a collision-limit estimate on r²SCAN-D4//PBE0-D3(BJ) run on gas-phase reaction Si(NMe2)3(NSi2H6) → Si(NMe2)3 + NSi2H6, NSi2H6: disilylamido (remark: not checked against measurements) finished: upper limit of log10 k∞ (k∞ in s⁻¹) at 200 °C = -29.4, upper limit of log10 k∞ (k∞ in s⁻¹) at 300 °C = -20.6, upper limit of log10 k∞ (k∞ in s⁻¹) at 400 °C = -14.5
a collision-limit estimate on ωB97M(2)//PBE0-D3(BJ) run on the gas-phase reaction P(iPr)Cl2 → PCl2 + iPr (remark: not checked against measurements) finished: upper limit of log10 k∞ (k∞ in s⁻¹) at 200 °C = -11.8, upper limit of log10 k∞ (k∞ in s⁻¹) at 300 °C = -6.3, upper limit of log10 k∞ (k∞ in s⁻¹) at 400 °C = -2.4
a collision-limit estimate on r²SCAN-D4//PBE0-D3(BJ) run on gas-phase reaction [FeI2]2 → 2 FeI2 (remark: not checked against measurements; a ground state's spin is unsure) finished: upper limit of log10 k∞ (k∞ in s⁻¹) at 200 °C = -1.1, upper limit of log10 k∞ (k∞ in s⁻¹) at 300 °C = 2.3, upper limit of log10 k∞ (k∞ in s⁻¹) at 400 °C = 4.8
a collision-limit estimate on r²SCAN-D4//PBE0-D3(BJ) run on gas-phase reaction WOBr4 → WBr4 + O (remark: not checked against measurements) finished: upper limit of log10 k∞ (k∞ in s⁻¹) at 200 °C = -47.7, upper limit of log10 k∞ (k∞ in s⁻¹) at 300 °C = -36.4, upper limit of log10 k∞ (k∞ in s⁻¹) at 400 °C = -28.5